r2SCAN+rVV10 gives a free-standing (0001) film of 5 cation layers cut from layered hexagonal (P63/mmc) GaN (indexed with a = 3.3 Å, b = 3.3 Å, c = 4.7 Å, no adsorbates) (remark: not checked against measurements) a distance between cation planes 1 and 2, counting inward from the surface (average of top and bottom faces) of 2.255 angstrom and a distance between cation planes 2 and 3, counting inward from the surface (average of top and bottom faces) of 2.365 angstrom.